Simulation summary

Q: What does HISS give for a Rh3CuZn2(010) slab (Cmmm) (12.6 Å film) (remark: doubtful: it includes the strain energy of another functional's geometry)?
A: The surface energy is 1.78 J/m².